Computed values

Formula  Symmetry  Functional  Average volume per atom [Å³/atom]
ScSbO4  P2_12_12  r2SCAN  12